Au5Ag5Sn2 (C2/m) / DFT-LDA / density of states within about 0.4 eV of the Fermi level 0.292 states/eV per atom
Ti5Ru (P63/mmc), (10-10) surface, 14.1 Å film / GGA-PBEsol / surface energy 1.82 J/m2
ScPtNiSn (F-43m, no. 216), neutral antisite tin on the platinum sublattice, calculated in a cell of 32 atoms / HSE12 / density of states within about 0.4 eV of the Fermi level 0.301 states/eV per atom
Fe$_{2}$TlSe$_{2}$ (I4/mmm, no. 139), zinc on the iron site, substituted fraction x = 1/10 / MACE-MPA-0 (machine-learned potential) / substitution energy -0.21 eV
fcc elemental iron (Fm-3m, no. 225), substitutional antimony dopant, substituted fraction x = 1/27 / r²SCAN / substitution energy 0.59 eV
Pb$_{2}$Sn$_{2}$S$_{3}$Te(100) surface (P-1, no. 2), 20.7 Å thick film / HISS (remark: doubtful: the cells may differ in a second way, such as a distortion that only some of them made, so their differences needn't come from the stated change) / calculated band gap 0.53 eV
Rh$_{2}$Pt(100) surface (Pnma, no. 62), 8.1 Å thick film / r2SCAN+SOC / calculated band gap 0.00 eV
yttrium disulfide(010) surface (C2/m, no. 12), 4.3 Å thick film / GGA-PBEsol / calculated smallest direct gap 2.224 eV
Na3Bi (P-3c1), (10-11) surface, 10.3 Å film / vdW-DF2 (remark: doubtful: it includes the strain energy of another functional's geometry) / surface energy 0.40 J/m2
L10 AuCu (P4/mmm, no. 123), silver on the gold site, substituted fraction x = 1/16 / r²SCAN / substitution energy 0.25 eV
Zr$_{2}$Ni$_{3}$Sn$_{2}$(11-20) surface (R3m, no. 160), 10.9 Å thick film / HSE / work function 4.08 eV
Co$_{2}$NiAl$_{5}$(100) surface (I4mm, no. 107), 7.9 Å thick film / r²SCAN / calculated band gap 0.00 eV
TiTaMoIr (F-43m), (110) surface, 4.4 Å film / r2SCAN+SOC / work function 4.41 eV
V$_{3}$PtN(100) surface (C2/m, no. 12), 13.2 Å thick film / GGA-PBEsol / work function 4.91 eV
ZrTe$_{2}$S (P2$_{1}$/m, no. 11) / rMS-RPBEl / density of states within about 0.4 eV of the Fermi level 0.214 states/eV per atom
La$_{2}$PdAl$_{2}$ (C2/m, no. 12), nickel on the aluminum site (4-fold site), substituted fraction x = 1/12 / PET-OMat-S (machine-learned potential) / substitution energy 0.62 eV
Chevrel phase CaMo$_{6}$Se$_{8}$, tellurium on the selenium site (next to 1 Ca and 3 Mo), substituted fraction x = 1/16 / N12 / substitution energy 0.94 eV
Ti2CoNiSi2 (Pmc21), (010) surface, 13.8 Å film / GGA-PBEsol / calculated band gap 0.00 eV
potassium hexafluorobromate(V) (R-3m, no. 166), cesium on the potassium site, substituted fraction x = 1/8 / HSE / calculated widest gap near the Fermi level 5.278 eV / calculated gap between filled and empty levels 5.278 eV
NbMoCr$_{4}$ (F-43m, no. 216), neutral antisite molybdenum on the chromium sublattice, calculated in a cell of 24 atoms / r²SCAN / mean outward shift of the defect site's first shell of neighbours 0.068 Å / largest shift of a host atom 0.072 Å
MgBe$_{3}$Cd$_{2}$Se$_{6}$ (P1, no. 1) / mTASK / hole mass (harmonic mean over directions) 0.532 m_e
HfFePdAl (I-4m2, no. 119), lead on the aluminum site, substituted fraction x = 1/8 / MS1 / density of states within about 0.4 eV of the Fermi level 0.424 states/eV per atom / net spin moment of the cell 0.000 μB / largest spin moment on one atom 1.622 μB
CsInBr$_{3}$ (R-3, no. 148), aluminum on the indium site (site 1 of 2), substituted fraction x = 1/6 / DFT-LDA (remark: doubtful: it includes the strain energy of another functional's geometry) / substitution energy -1.10 eV
InGa$_{2}$AlP$_{4}$ (Pm, no. 6), mercury on the indium site, substituted fraction x = 1/4 / r2SCAN+SOC / substitution energy 1.66 eV
Pb$_{5}$SnS$_{4}$Se$_{2}$(10-10) surface (P-3m1, no. 164), 10.9 Å thick film / PET-OMat-S (machine-learned potential) / surface energy 0.33 J/m2
MgSn5 (P-62m) / HSE / calculated band gap 0.00 eV
VCo$_{3}$ (Pm-3m, no. 221), palladium on the cobalt site, substituted fraction x = 1/24 / PET-OMat-S (machine-learned potential) / substitution energy 0.29 eV
SnHg$_{3}$S$_{4}$(100) surface (I-42m, no. 121), 15.0 Å thick film / optB88-vdW / electron affinity 4.25 eV
Al7As2Sb5 (R3m) / HSE / calculated widest gap near the Fermi level 1.061 eV / calculated gap between filled and empty levels 1.061 eV
Ba4GeP (Fddd), Ga substituting for Ge, 1 in 4 / GGA-PBEsol / lattice constant a 10.91 Å / lattice constant b 10.92 Å / lattice constant c 15.44 Å / mean distance from the doped site to its 8 nearest neighbours 3.394 Å / change in volume per atom 0.360 %
ZrTiSi (I4/mmm, no. 139) / PET-OMAD-S (machine-learned potential) / shear modulus (Hill average) 63.22 GPa / Young's modulus (Hill average) 161.7 GPa / elastic constant C11 165.3 GPa / elastic constant C12 113.2 GPa / elastic constant C13 73.10 GPa / elastic constant C33 249.2 GPa
TiRuRhZn(110) surface (F-43m, no. 216), 6.4 Å thick film / DFT-LDA / density of states within about 0.2 eV of the Fermi level 0.652 states/eV per atom